First-principles data

With r2SCAN+rVV10 on r2SCAN geometries, we obtain for amorphous La2O3 with one added Sb atom (charge q = -1, EF − E_VBM = Eg/2, mean of the per-cell minimum-energy sites) (remark: not checked against measurements; a learned potential made the glass; the glass settled further in some cells) a solution energy (against bulk Sb) of 0.66 eV and a solution energy (against a free Sb atom) of -2.13 eV.
Calculations on amorphous Ta2O5 with one added Co atom (charge q = +2, EF − E_VBM = Eg/2, mean of the per-cell minimum-energy sites) with r2SCAN+rVV10 on r2SCAN geometries (remark: not checked against measurements; a learned potential made the glass) yield a solution energy (against bulk Co) of -0.93 eV and a solution energy (against a free Co atom) of -5.82 eV.
With RPBE on r2SCAN geometries, we obtain for Sb substituting for Ir (Sb_Ir) in IrO2 [P42/mnm] (remark: not checked against measurements) a solution energy (against bulk Sb and bulk Ir) of -1.02 eV.
With r2SCAN+rVV10 on r2SCAN geometries, we obtain for densified a-SiO2 with one extra Rh atom (charge q = -1, EF − E_VBM = Eg/2, mean of the per-cell minimum-energy sites) (remark: not checked against measurements; the glass is a bond-switching model) a solution energy (against bulk Rh) of 5.14 eV and a solution energy (against a free Rh atom) of -0.65 eV.
With r2SCAN+rVV10 on rescaled r2SCAN geometries, we obtain for Br trapped at a vacancy of Ti in Al3Ti [I4/mmm] (Br coordinated by 3 Ti and 9 Al, one Al displaced from its site onto the Ti sublattice, vacancy formation energy included, Br referenced to Br2 gas and removed Ti to elemental Ti) (remark: not checked against measurements) a solution energy (without zero-point energy) of 3.64 eV and a solution energy (with zero-point energy from r2SCAN) of 3.66 eV.
With PBEsol on r2SCAN geometries, we obtain for Cr substituting for Al (Cr_Al) in AlIr [Pm-3m] (remark: not checked against measurements) a solution energy (against bulk Cr and bulk Al) of 1.96 eV.
With r2SCAN+rVV10 on rescaled r2SCAN geometries, we obtain for an interstitial Br atom (Br_i) in WN [Pm-3m] (most stable site, Br takes a site of N and pushes that atom out, Br next to 3 W and 7 N, host N/W displaced off the lattice sites, Br taken from HBr with release of H2) (remark: not checked against measurements; the lowest interstitial has a host atom off its site, which may take a high barrier to reach; in the undisturbed crystal it would dissolve less, bind to vacancies much more strongly and perhaps move faster; the small cell strains the interstitial, raising its energy) a solution energy (without zero-point energy) of 5.62 eV and a solution energy (with zero-point energy from r2SCAN) of 5.64 eV.
Calculations on Ti substituting for Si (Ti_Si) in Pd2Si [P-62m] (most favorable crystallographically distinct site, rich conditions limited only by the pure elements or spontaneous vacancies, no other intermetallics or compounds included) with optB86b-vdW on r2SCAN geometries (remark: not checked against measurements) yield a solution energy (Pd-rich, Ti from bulk Ti) of -1.49 eV and a solution energy (Si-rich, Ti from bulk Ti) of 0.53 eV.
Calculations on amorphous Ru50Ti50 with one added K atom (largest interstitial voids as initial sites, relaxed, arithmetic mean over sites) with r2SCAN (remark: not checked against measurements; a learned potential made the glass; the glass settled further at some sites) yield a solution energy (against bulk K) of 4.19 eV and a solution energy at the easiest hop's saddle (against bulk K) of 5.23 eV.
Calculations on amorphous Ru50Ta50 with one added P atom (largest interstitial voids as initial sites, relaxed, arithmetic mean over sites) with RPBE on r2SCAN geometries (remark: not checked against measurements; a learned potential made the glass) yield a solution energy (against bulk P) of -1.54 eV and a solution energy at the easiest hop's saddle (against bulk P) of -0.50 eV.
With r2SCAN+rVV10 on rescaled r2SCAN geometries, we obtain for an interstitial P atom (P_i) in TaC [Fm-3m] (minimum-energy P_C kick-out configuration, P adjacent to 1 C, C host atoms displaced from lattice sites, P from P2 gas) (remark: not checked against measurements; the small cell strains the interstitial, raising its energy) a solution energy (without zero-point energy) of 6.06 eV and a solution energy (with zero-point energy from r2SCAN) of 6.11 eV.
With r2SCAN+rVV10 on rescaled r2SCAN geometries, we obtain for Cl trapped at a vacancy of Ti in AlTiN2 [I41/amd] (Cl with 6 N, 3 Ti, 1 Al neighbours, one Al relocated from its own site to a site of Ti, energy includes forming the vacancy, μ(Cl) from Cl2(g), μ(Ti) of the removed atom from pure Ti) (remark: not checked against measurements) a solution energy (without zero-point energy) of 7.94 eV and a solution energy (with zero-point energy from r2SCAN) of 7.99 eV.
Calculations on B trapped at a vacancy of Si in Ni2Si [Pnma] (9 Ni around B, vacancy creation plus B insertion, α-boron and elemental Si reservoirs) with PBEsol on rescaled r2SCAN geometries (remark: not checked against measurements) yield a solution energy (without zero-point energy) of 1.40 eV.
With RPBE on r2SCAN geometries, we obtain for Sn substituting for vanadium (Sn_V) in AlV2C [P63/mmc] (remark: not checked against measurements) a solution energy (against bulk Sn and bulk V) of 4.30 eV.
With r2SCAN, we obtain for an extra Ni atom in amorphous AlN (charge +3, Fermi level at mid-gap, mean over cells' lowest sites) (remark: not checked against measurements; a learned potential made the glass; charge or spin leaves the guest in some cells) a solution energy (against bulk Ni) of 4.30 eV and a solution energy (against a free Ni atom) of -0.29 eV.
Calculations on an Ag dopant on a N site in tetragonal Nb<sub>4</sub>N<sub>3</sub> [I4/mmm] (most stable of the symmetry-inequivalent sites) with r2SCAN (remark: not checked against measurements) yield a solution energy (against bulk Ag and N2) of 8.65 eV.